First-principles data

* reaction Cu(P(CH3)3)* → Cu* + P(CH3)3* on Al/Cu-terminated η2-CuAl(001) (axes b < c < a): harmonic transition-state theory on rev-vdW-DF2 (remark: this method missed its lab check on barriers) log10 k_f(200 °C) in s⁻¹ 3.8, log10 k_f(300 °C) in s⁻¹ 5.4, log10 k_f(400 °C) in s⁻¹ 6.4, log10 of the reverse rate constant in s⁻¹ at 300 °C, per site at unit coverages 8.2
* reaction Zr(N(CH3)2)3(Cp)* → Zr(cyclo[CCHCHCHCH])(N(CH3)2)3* + H* on Si-terminated ZrSi2(021) (axes c < a < b): harmonic transition-state theory on r²SCAN+rVV10//rev-vdW-DF2 (remark: the same calculation in rev-vdW-DF2 missed its lab check on barriers) log10 k_f(200 °C) in s⁻¹ 6.6, log10 k_f(300 °C) in s⁻¹ 7.3, log10 k_f(400 °C) in s⁻¹ 7.9, log10 of the reverse rate constant in s⁻¹ at 300 °C, per site at unit coverages -2.5, log10 of the reaction probability per gas-surface collision at 300 °C -0.8
* reaction Ru(C2H5)Cp(CO)2* → Ru(C2H4)Cp(CO)2* + H* on Ru(10-11): harmonic transition-state theory on r²SCAN+rVV10//rev-vdW-DF2 (remark: the same calculation in rev-vdW-DF2 missed its lab check on barriers; the barrier may be far too high, as the path may not begin at the reactant's lowest pose) log10 k_f(200 °C) in s⁻¹ 5.7, log10 k_f(300 °C) in s⁻¹ 7.0, log10 k_f(400 °C) in s⁻¹ 7.8
* the reaction Si3H8* → SiH3SiH2* + SiH3* on Si-terminated C54-TiSi2(111) precovered with 10.3 CH3 per nm², 1.36 nm² cell: harmonic transition-state theory on rev-vdW-DF2 (remark: this method missed its lab check on clean surfaces' barriers; the surface itself rearranges; it may split as it lands; the layer has a lower arrangement that the search missed; may include a further rebuilding of the surface; only an estimate, as no saddle converged) log10 k_f(200 °C) in s⁻¹ -17.9, log10 k_f(300 °C) in s⁻¹ -12.5, log10 k_f(400 °C) in s⁻¹ -8.7